Calculated properties

rev-vdW-DF2 run on the reaction Rh(C2H4)2(acac)(g) + 43/6 O3(g) → Rh(s) + 7 CO2(g) + 2 CO(g) + 15/2 H2O(g), acac: acetylacetonate (remark: this method missed its lab check, putting depositions too far uphill) finished: ΔE_rxn (electronic) = -52.25 eV, Gibbs free energy change at 200 °C for gaseous reactants and products each at 1 bar = -57.79 eV, Gibbs free energy change at 300 °C for gaseous reactants and products each at 1 bar = -58.97 eV, Gibbs free energy change at 400 °C for gaseous reactants and products each at 1 bar = -60.13 eV
GGA-PBEsol run on Nb_6/ML-WS2 (ML = monolayer), lowest form found, unreacted with the surface (remark: the same calculation in r2SCAN+rVV10 missed its lab check) finished: formation energy per atom relative to the bulk metal = 2.26 eV, energy cost of dividing into two surface-bound clusters with 4 and 2 atoms = 4.37 eV, energy cost of dividing into two surface-bound clusters with 3 and 3 atoms = 3.92 eV
r2SCAN on r2SCAN+rVV10 geometries run on clean monoclinic HfO2(-111) surface, F atom (in F4W; bonded to W; F-W 1.85 Å) of the adsorbed product of the step WF5* → WF4* + F* (earlier: WF6 dissociates at its bond to F), coverage 0.76 per nm² (remark: the product may have lower forms; less sure, as electrons probably drifted into a level that the hole pulls down) finished: Bader charge on core-ionised F, counting the hole's positive charge = 0.06 e, extra electrons in the adsorbate's Bader volumes with the core hole relative to the ground state (overestimate of charge transfer) = 0.40
r2SCAN+rVV10//rev-vdW-DF2 run on CCCHCO(ads) → CHCC(ads) + CO(ads) on Ir(100) (remark: not checked against measurements) finished: ΔE_rxn (species adsorbed separately) = -0.45 eV
ωB97X-D3(BJ) run on silylation channel of the gas-phase NbI5 + Si2H6 reaction leading to Nb(SiH3)I4 + SiH3I finished: molar reaction entropy Δ_rS at T = 298 K and p = 1 bar = 5.3 J/(mol K)
PBE0-D3(BJ)/SMD//B3LYP-D4 run on Si–Si bond cleavage in the silicon cluster model SiH2(OH)-SiH3 by HF and H3O⁺ in aqueous solution, 3 further explicit waters, etchant at 1 mol/L, its parts already together, associative path (remark: this method missed its lab check) finished: Gibbs free energy barrier at 25 °C (largest rise from the reactants or any preceding minimum) = 106.1 kJ mol⁻¹, lg(k/s⁻¹) per bond from Eyring theory at 25 °C and c(preassociated etchant) = 1 mol/L = -5.8
TASK on r2SCAN+rVV10 geometries run on SrRuO3/t-PbTiO3 (P4mm)/SrRuO3 (001) junction with SrO-terminated electrodes at zero bias (short circuit), 17 cation planes thick, ending in TiO2, cubic perovskite SrRuO3 strained to fit the film, abrupt single-domain model, with Al in place of all the outermost cations at its top interface, polarized toward the top interface, reached by spontaneous reversal from the opposite polarity (remark: not checked against measurements; sensitive to spin; carriers spilled into the film in r2SCAN+rVV10, so barriers and fields reflect a pinned band edge, not the interface; sensitive to spin in the reference capacitor; a band edge is near the Fermi level in r2SCAN+rVV10, so carriers may spill into the film in the reference capacitor) finished: shift of the top interface's electron barrier from the stoichiometric interface's (with the stoichiometric capacitor polarized the opposite way) = -0.40 eV
B2GP-PLYP-D3(BJ)//ωB97X-D3(BJ) run on the gas-phase dissociative ionization e⁻ + AlMe2(NC4H8) → AlMe2⁺ + NC4H8 + 2 e⁻, ligand: pyrrolidino (remark: not checked against measurements) finished: E_th (thermochemical, 0 K) = 10.15 eV